Computed values

| crystal | system | functional | remark | result |
|---|---|---|---|---|
| low-density amorphous InGaZnO4 (4.75 g/cm³) | O atom (bonded to 1 Ga and 2 Zn at 1.84 to 1.94 Å), quenched, defect-free, sample ID 1 | LAK on r2SCAN geometries | such values missed their lab check; a learned potential made the glass | ¹⁷O QCC (C_Q) 4.86 MHz |
| amorphous-phase Ga2O3 | O atom (bonded to 3 Ga; 3.16 Å from the defect) at interstitial H (charge -1; as a hydroxyl; nearest metals Ga at 2.5 Å, Ga at 2.5 Å, Ga at 2.6 Å, Ga at 2.7 Å and Ga at 2.7 Å) | HSE06 on r2SCAN geometries | such values missed their lab check; a learned potential made the glass; metals trap two of the electrons, and in HSE06 such forms are almost never as stable as charge +1; includes a lasting rearrangement of the glass | ¹⁷O QCC (C_Q) 4.94 MHz |
| amorphous InGaO_x (In/Ga = 1/5) | O atom (bonded to 3 Ga at 1.85 to 1.89 Å), quenched, defect-free, sample ID 2 | LAK on r2SCAN geometries | such values missed their lab check; a learned potential made the glass | ¹⁷O QCC (C_Q) 4.06 MHz |
| a-In–Ga–Zn–O with cation ratio In:Ga:Zn = 1:2:1 | O atom (bonded to 1 In and 2 Ga; to 1 In and 3 Ga without the defect; 3.90 Å from the defect) at an O vacancy (charge +2; the missing O was bonded to 1 In and 2 Ga; nearest metals In at 1.8 Å, Ga at 1.9 Å, Ga at 2.2 Å, Ga at 3.5 Å and Zn at 3.7 Å) | LAK on r2SCAN geometries | such values missed their lab check; a learned potential made the glass; includes a lasting rearrangement of the glass | ¹⁷O QCC (C_Q) 5.28 MHz |
| amorphous InGaO_x (In/Ga = 3/1) | O atom (bonded to 2 In and 1 Ga; 3.42 Å from the defect) at an O vacancy holding two H (charge +2; as one H on metal and a hydroxyl; the missing O was bonded to 1 In and 2 Ga; nearest metals Ga at 1.7 Å, Ga at 2.2 Å, In at 2.4 Å, In at 3.2 Å and Ga at 3.4 Å) | r²SCAN | such values missed their lab check; a learned potential made the glass; includes a lasting rearrangement of the glass | ¹⁷O QCC (C_Q) 5.50 MHz; asymmetry parameter η of the electric field gradient tensor 0.50 |
| a-In–Ga–Zn–O with cation ratio In:Ga:Zn = 1:4:1 | O atom (bonded to 1 In, 1 Ga and 1 Zn; 2.82 Å from the defect) at an O vacancy holding one H (charge -1; as H on metal; the missing O was bonded to 3 Ga; nearest metals Ga at 1.5 Å, Ga at 1.6 Å, Ga at 2.1 Å, Ga at 2.7 Å and Ga at 3.4 Å) | LAK on r2SCAN geometries | such values missed their lab check; a learned potential made the glass; metals trap two of the electrons, and in HSE06 such forms are almost never as stable as charge +1 | ¹⁷O QCC (C_Q) 4.03 MHz |
| amorphous GaZnO_x (Ga/Zn = 1/5) | O atom (bonded to 1 Ga and 3 Zn; 3.11 Å from the defect) at an O vacancy holding one H (charge +1; as H on metal; the missing O was bonded to 4 Zn; nearest metals Zn at 1.7 Å, Zn at 2.1 Å, Zn at 2.7 Å, Zn at 2.7 Å and Ga at 3.2 Å) | LAK on r2SCAN geometries | such values missed their lab check; a learned potential made the glass; the sign means little, as η is near 1 | ¹⁷O QCC (C_Q) -1.99 MHz |
| amorphous-phase In2O3 | O atom (bonded to 3 In; 2.87 Å from the defect) at an O vacancy (charge +2; the missing O was bonded to 3 In; nearest metals In at 2.2 Å, In at 2.4 Å, In at 2.6 Å, In at 3.2 Å and In at 3.6 Å) | r²SCAN | such values missed their lab check; a learned potential made the glass | ¹⁷O QCC (C_Q) 5.19 MHz; asymmetry parameter η of the electric field gradient tensor 0.61 |
| a-In–Ga–Zn–O with cation ratio In:Ga:Zn = 3:1:1 | O atom (bonded to 4 In at 2.13 to 2.35 Å), quenched, defect-free, sample ID 3 | r2SCAN with semicore states | such values missed their lab check; a learned potential made the glass | ¹⁷O QCC (C_Q) 1.11 MHz |
| a-In–Ga–Zn–O with cation ratio In:Ga:Zn = 10:1:1 | O atom (bonded to 3 In; 3.41 Å from the defect) at an O vacancy (charge +2; the missing O was bonded to 4 In; nearest metals In at 2.1 Å, In at 2.4 Å, In at 2.6 Å, In at 2.6 Å and Zn at 3.4 Å) | r²SCAN | such values missed their lab check; a learned potential made the glass | ¹⁷O QCC (C_Q) 6.84 MHz; asymmetry parameter η of the electric field gradient tensor 0.59 |
| amorphous In-Ga-Zn oxide (In:Ga:Zn = 3:1:2) | O atom (bonded to 2 In and 1 Zn at 1.90 to 2.08 Å), defect-free, quenched sample 7 | LAK on r2SCAN geometries | such values missed their lab check; a learned potential made the glass | ¹⁷O QCC (C_Q) 4.12 MHz |
| a-In–Ga–Zn–O with cation ratio In:Ga:Zn = 4:2:3 | O atom (bonded to 2 In and 1 Zn; 3.25 Å from the defect) at interstitial H (charge -1; as H on metal; nearest metals Ga at 1.6 Å, Zn at 2.0 Å, In at 2.7 Å, Zn at 3.0 Å and Zn at 3.3 Å) | LAK on r2SCAN geometries | such values missed their lab check; a learned potential made the glass; usually not the lowest form at this charge | ¹⁷O QCC (C_Q) -5.24 MHz |
| a-In–Ga–Zn–O with cation ratio In:Ga:Zn = 2:1:1 | O atom (bonded to 1 In, 1 Ga and 1 Zn; to 2 In, 1 Ga and 1 Zn without the defect; 3.46 Å from the defect) at an O vacancy (charge +2; the missing O was bonded to 3 In and 1 Zn; nearest metals In at 2.4 Å, Zn at 2.5 Å, In at 2.6 Å, In at 2.6 Å and In at 3.4 Å) | r²SCAN | such values missed their lab check; a learned potential made the glass | ¹⁷O QCC (C_Q) 4.97 MHz; asymmetry parameter η of the electric field gradient tensor 0.58 |
| a-In–Ga–Zn–O with cation ratio In:Ga:Zn = 1:3:2 | O atom (bonded to 1 In, 1 Ga and 2 Zn at 1.82 to 2.32 Å), quenched, defect-free, sample ID 4 | LAK on r2SCAN geometries | such values missed their lab check; a learned potential made the glass; the sign means little, as η is near 1 | ¹⁷O QCC (C_Q) 2.90 MHz |
| amorphous Ga-Zn oxide (Ga:Zn = 1:1) | O atom (bonded to 1 Ga and 3 Zn; 3.41 Å from the defect) at an O vacancy (charge +2; the missing O was bonded to 2 Ga and 1 Zn; nearest metals Ga at 1.9 Å, Ga at 2.0 Å, Zn at 2.2 Å, Zn at 3.1 Å and Ga at 3.2 Å) | r²SCAN | such values missed their lab check; a learned potential made the glass | ¹⁷O QCC (C_Q) 2.52 MHz; asymmetry parameter η of the electric field gradient tensor 0.88 |
| amorphous InZnO_x (In/Zn = 2/1) | O atom (bonded to 4 In; 3.19 Å from the defect) at an O vacancy holding one H (charge -1; as H on metal; the missing O was bonded to 3 In; nearest metals In at 1.5 Å, In at 2.1 Å, In at 2.4 Å, Zn at 2.4 Å and In at 3.6 Å) | LAK on r2SCAN geometries | such values missed their lab check; a learned potential made the glass; it may ionize in a larger cell; metals trap two of the electrons, and in HSE06 such forms are almost never as stable as charge +1; includes a lasting rearrangement of the glass | ¹⁷O QCC (C_Q) -1.57 MHz |